Calculated properties

optB88-vdW//rev-vdW-DF2 predicts that the reaction Mo((CH3)3CN)2(N(CH3)2)2* → Mo((CH3)3CN)2(CH3NCH2)(N(CH3)2)* + H* on Mo(110) precovered with 4.6 O per nm² (1.75 nm² surface supercell) (remark: the same calculation in rev-vdW-DF2 missed its lab check on clean surfaces' barriers) has an activation barrier from the adsorbed reactant of 0.52 eV, an energy of the transition state relative to the gas-phase reactant of -3.65 eV and an energy of the transition state less that on the clean surface, both relative to the gas of 0.54 eV.
r²SCAN + a Boltzmann size-effect model gives Pt₅AgSi in P4/mmm, tetragonal (Fuchs–Sondheimer p = 0, no grain-boundary scattering, averaged over orientations) (remark: not checked against measurements; its bulk resistivity comes from a calculation that missed its lab check) a thin-film resistivity at 295 K (5 nm thick) of 22.1 μΩ cm, a thin-film resistivity at 295 K (10 nm thick) of 17.8 μΩ cm, a thin-film resistivity at 295 K (20 nm thick) of 15.5 μΩ cm and a thin-film resistivity at 295 K (50 nm thick) of 14.1 μΩ cm.
rev-vdW-DF2 predicts that diffusion of the Si vacancy along the coincidence interface of Si-terminated CoSi2(111) with two sheets of graphene (cell matching 3:7, misorientation 10.9°, strain on graphene 0.1%/0.1%) (remark: the same calculation in r2SCAN missed its lab check; an idealized interface) has a migration barrier (along [-101]) of 1.22 eV, a migration barrier (along [1-21]) of 1.22 eV, a migration barrier in the easiest direction minus the bulk's of -0.40 eV and a migration barrier in the easiest direction minus the bulk's, plus the segregation energy of -1.12 eV.
hybrid DFT (HSE06) gives a Ti interstitial defect in β-silicon nitride (charge 0, spin 1, about Ci symmetry, nucleus: N with 3 Si at 1.73 Å, 3.31 Å from the atom with the most spin, mean of 2 alike) (remark: this charge is never the stable one) an isotropic ¹⁴N hyperfine coupling a of 3.08 MHz, an axial ¹⁴N hyperfine coupling b (A∥ = a + 2b) of 0.39 MHz, a quadrupole coupling eQVzz/h of ¹⁴N of -2.31 MHz, a field-gradient asymmetry η of 0.12, a net spin on the atom (in its Voronoi cell) of 0.028 electrons and a net s spin on the atom (in its PAW sphere) of 0.002 electrons.
r²SCAN ΔSCF gives an O atom (neighbours Ga at 1.82 Å (which has 3 O), Ga at 1.89 Å (4 O), In at 2.22 Å (5 O); 2.98 Å from the defect) at an O vacancy (charge +2; the missing O was bonded to 1 Ga and 2 Zn; nearest metals Ga at 2.5 Å, Zn at 2.8 Å, Zn at 2.9 Å, In at 3.0 Å and Ga at 3.7 Å) in InGaZnO₄ (amorphous, low density, 4.75 g/cm³) (remark: not checked against measurements; a learned potential made the glass; without the cell's charged background, about 0.2 eV higher per unit of positive charge) a core-level O 1s binding-energy shift (relative to its element's mean in the defect-free film) of 1.03 eV.
CCSD(T)//PBE0-D3(BJ) predicts that the gas-phase reaction BMe3(PMe3) → BMe3 + PMe3 has a bond dissociation enthalpy at 298 K of 72.7 kJ/mol.
transition-state theory on optB88-vdW//r²SCAN+rVV10 predicts that the reaction O-H* + Mo(NMe2)4 → O-Mo(NMe2)3* + HNMe2 (Mo(NMe2)4 = tetrakis(dimethylamido)molybdenum) at a full inhibitor layer of (dimethylamino)trimethylsilane (bound by SiMe3(NMe2) + H* → SiC3H9* + C2H7N; 2.7 per nm²), less one molecule per cell, on a-Al₂O₃ (7.2 OH/nm²) (1.11 nm² periodic slab, gas held at 10 Pa) (remark: not checked against measurements; its electronic state is in doubt; one patch of a glass that a learned potential made; the slab has a lower form; with estimated vibrations) has a log10 of the net rate per site in s⁻¹, ignoring competing reactions (150 °C) of -4.6, a log10 of the net rate per site in s⁻¹, ignoring competing reactions (250 °C) of -4.6 and a log10 of the net rate per site in s⁻¹, ignoring competing reactions (350 °C) of -4.5.
RPBE//rev-vdW-DF2 gives CH₂CCHCHCHCHCHCH on Al-terminated θ-CuAl₂(001) (remark: the same calculation in rev-vdW-DF2 missed its lab check) a formation energy (against CH4(g) and H2(g)) of 10.20 eV.
ωB97X-D3(BJ) gives gaseous SiHCl2I⁺ (doublet, cation of: dichloroiodosilane) a Hirshfeld charge on the Si atom of 0.41 e, a Hirshfeld charge on the H atom of 0.00 e, a Hirshfeld charge on each Cl atom of 0.03 e, a Hirshfeld charge on the I atom of 0.53 e, a Hirshfeld spin population on the Si atom of 0.01 and a Hirshfeld spin population on the H atom of 0.00.
ωB97M(2)//PBE0-D3(BJ) predicts that the gas-phase reaction IrBr3 + NH3 → IrBr2(NH2) + HBr (remark: not checked against measurements; a ground state's spin is unsure) has a reaction enthalpy at 298 K of 8.2 kJ/mol.
optB88-vdW//rev-vdW-DF2 predicts that BBB on the (211) surface of iridium (remark: the same calculation in rev-vdW-DF2 missed its lab check) has a formation energy (against BH3(g) and H2(g)) of -4.00 eV.
r²SCAN+rVV10//rev-vdW-DF2 gives the surface reaction CH₃CCH(ads) → CH₃CC(ads) + H(ads) on NiAl(110) (Al/Ni termination, Al precoverage 12.8 nm⁻²) (0.94 nm² surface supercell) (remark: the same calculation in rev-vdW-DF2 missed its lab check on clean surfaces' barriers) an activation barrier from the adsorbed reactant of 2.12 eV, a reverse activation barrier from the separately adsorbed products of 1.19 eV, an energy of the transition state relative to the gas-phase reactant of 0.05 eV and an energy of the transition state less that on the clean surface, both relative to the gas of 1.03 eV.